Within rVV10, TiSn2S2Se4 (#8) is found to have a density of states within about 0.4 eV of the Fermi level of 0.337 states/eV per atom.
Within r²SCAN+rVV10, a free-standing 2D crystal of CoTeI (#12) (2-layer stack) is found to have a mean distance to the nearest neighbour of 2.553 Å, a height between the outermost atoms of 9.351 Å and a mean spacing of the layers of 6.329 Å.
Within r²SCAN, the (010) surface of Ga2BP3 (Cm) (5.4 Å film) is found to have a surface energy of 1.00 J/m2.
Cd on the Pd site (Cd_Pd) (site 2 of 3) in tetragonal PdS (1 out of 16) was studied in optB88-vdW (remark: doubtful: it includes the strain energy of another functional's geometry), where its substitution energy equals -0.08 eV.